First-principles data

We ran MS2 on hexagonal niobium phosphide (NbP) in P6̄m2 (biaxially strained by +1.5% in the (0001) plane) and found that its N(E) within ~0.4 eV of EF is 0.290 states/eV per atom. When L12 PtNi₃ in Pm3̄m is calculated with PBEsol, the N(E) within ~0.4 eV of EF is 1.494 states/eV per atom, the spin polarisation of the electronic states near the Fermi level is -51.06 %, the Hill shear modulus is 101.6 GPa, the isotropic Young's modulus in the Voigt–Reuss–Hill (VRH) scheme is 266.4 GPa, the C11 is 317.9 GPa and the C12 is 193.1 GPa. When a Zn-for-Cu substitution (site 2 of 3) in η2-AlCu in C2/m (6.67% Zn substitution) is calculated with r2SCAN, the N(E) within ~0.4 eV of EF is 0.206 states/eV per atom. We ran PBEsol on a Mn-for-Ir substitution in tetragonal Ir-Ga compound IrGa₃ in P4₂/mnm (25% Mn substitution) and found that its N(E) within ~0.4 eV of EF is 0.311 states/eV per atom. When tetragonal platinum palladium silicide (PtPdSi) in I4̄m2 is calculated with PBEsol, the N(E) within ~0.4 eV of EF is 0.392 states/eV per atom. When a Cl-for-Se substitution (next to 3 Ta) in hexagonal tantalum molybdenum selenide (TaMoSe₄) in P6̄m2 (1 in every 16 substituted) is calculated with r2SCAN, the N(E) within ~0.4 eV of EF is 0.226 states/eV per atom. When Zn substituting for Si in Y2AlSi2 in C2/m (1 in 14) is calculated with r2SCAN, the N(E) within ~0.4 eV of EF is 0.448 states/eV per atom. When an O-for-N substitution in rock salt ZrN (1 in every 16 substituted) is calculated with r2SCAN, the N(E) within ~0.4 eV of EF is 0.312 states/eV per atom. When a neutral S vacancy in trigonal S1 Se2 Sn2 Te1 in P3m1 (24 atoms per supercell) is calculated with revPBE+D3(BJ), the N(E) within ~0.4 eV of EF is 0.233 states/eV per atom. When neutral interstitial W in trigonal S3 Ta1 Te1 W1 in P3m1 (24 atoms per supercell) is calculated with PBE, the N(E) within ~0.4 eV of EF is 0.355 states/eV per atom. When a Ni-for-Pd substitution in cubic Li-Pd-Al compound LiPdAl₂ in Fm3̄m (12.5% Ni substitution) is calculated with PBEsol (remark: doubtful), the N(E) within ~0.4 eV of EF is 0.220 states/eV per atom. When SrTaNb2C6 in Cm is calculated with PBEsol, the N(E) within ~0.4 eV of EF is 0.367 states/eV per atom. We ran r2SCAN on a Pb-for-Ga substitution in Ti₂CGa MAX phase (25% Pb substitution) and found that its N(E) within ~0.4 eV of EF is 0.366 states/eV per atom. We ran LDA on a neutral Ge antisite on the Si site (site 2 of 4) in trigonal C4 Ge1 Si4 Sn1 in P3m1 (30 atoms per supercell) and found that its N(E) within ~0.4 eV of EF is 0.137 states/eV per atom. We ran optB88-vdW on tetragonal vanadium iron nitride (VFe₃N) in P4/mmm (remark: doubtful) and found that its N(E) within ~0.4 eV of EF is 1.092 states/eV per atom, its spin polarisation of the electronic states near the Fermi level is -8.55 % and its highest spin moment of any atom is 2.391 Bohr magnetons. When orthorhombic As2 P1 Y3 in Immm is calculated with PBEsol, the N(E) within ~0.4 eV of EF is 0.134 states/eV per atom, the direction-averaged Drude plasma frequency is 2.553 eV, the orientationally averaged ρλ figure of merit is 54.17 10⁻¹⁶ Ω m² and the mixing energy relative to YAs and YP in the Fm3̄m structure is 4.311 meV atom⁻¹. When orthorhombic niobium molybdenum nitride (Nb₃MoN₄) in Pmm2 is calculated with r2SCAN, the N(E) within ~0.4 eV of EF is 0.241 states/eV per atom. We ran PBEsol on a neutral H interstitial defect in hexagonal La-Sn compound La₅Sn₃ in P6₃/mcm (32 atoms per supercell) and found that its N(E) within ~0.4 eV of EF is 1.064 states/eV per atom. We ran PBE on a Zn-for-Co substitution in hexagonal indium cobalt oxide (InCoO₃) in P6₃/mmc (1 in every 6 substituted) and found that its N(E) within ~0.4 eV of EF is 0.556 states/eV per atom, its spin polarisation of the electronic states near the Fermi level is -63.00 %, its net magnetic moment of the simulation cell (spin only) is 8.464 Bohr magnetons and its highest spin moment of any atom is 1.442 Bohr magnetons. When a Nb-for-Re substitution in hexagonal rhenium oxide (ReO₃) in P6₃22 ((0001)-oriented, in-plane biaxial strain of +1.5%, 1 of 6 sites doped) is calculated with PBE+U, the N(E) within ~0.4 eV of EF is 0.253 states/eV per atom. We ran AM05 on fcc Tc and found that its N(E) within ~0.4 eV of EF is 1.066 states/eV per atom, its direction-averaged Drude plasma frequency is 10.61 eV and its orientationally averaged ρλ figure of merit is 3.455 10⁻¹⁶ Ω m². When tetragonal Ag4 Co2 Cu8 Ni1 Rh1 in P4mm is calculated with LDA, the N(E) within ~0.4 eV of EF is 0.848 states/eV per atom, the spin polarisation of the electronic states near the Fermi level is -48.92 % and the highest spin moment of any atom is 1.340 Bohr magnetons. When a B-for-N substitution (next to 4 Nb and 2 Ta) in orthorhombic tantalum niobium nitride (TaNb₃N₄) in Fmm2 (12.5% B substitution) is calculated with PBE, the N(E) within ~0.4 eV of EF is 0.349 states/eV per atom. When trigonal Co-Cu compound Co₂Cu in P3̄m1 is calculated with r2SCAN, the N(E) within ~0.4 eV of EF is 0.657 states/eV per atom, the spin polarisation of the electronic states near the Fermi level is -59.34 % and the highest spin moment of any atom is 1.898 Bohr magnetons. When a two-dimensional structure of tantalum sulfide (TaS₂) is calculated with LDA, the N(E) within ~0.4 eV of EF is 0.431 states/eV per atom. We ran SCAN on a neutral Ni antisite on the Si site in cubic cobalt nickel silicide (Co₃NiSi₈) in Pm3̄m (24 atoms per supercell) and found that its N(E) within ~0.4 eV of EF is 0.368 states/eV per atom. When a Si-for-Al substitution (5-fold site) in tetragonal Ba-Al compound BaAl₄ in I4/mmm (1 in every 20 substituted) is calculated with WC, the N(E) within ~0.4 eV of EF is 0.323 states/eV per atom. We ran r2SCAN on tetragonal nickel aluminum oxide (Ni₂AlO₄) in I4₁/amd (remark: not the ground state; doubtful) and found that its N(E) within ~0.4 eV of EF is 0.404 states/eV per atom. When a P-for-C substitution (site 1 of 2) in monoclinic C1 Ge2 Si3 in Cm (1 in every 6 substituted) is calculated with r2SCAN, the N(E) within ~0.4 eV of EF is 0.101 states/eV per atom. When a neutral Ag vacancy in tetragonal Ag-Co-Al compound AgCoAl in I4mm (27 atoms per supercell) is calculated with r2SCAN, the N(E) within ~0.4 eV of EF is 0.564 states/eV per atom. We ran PW91 on hexagonal Y-Nb-Sn compound YNb₆Sn₆ in P6/mmm and found that its N(E) within ~0.4 eV of EF is 0.439 states/eV per atom. When ZrTi3Mo4Si8 in C2 is calculated with PBEsol, the N(E) within ~0.4 eV of EF is 0.608 states/eV per atom.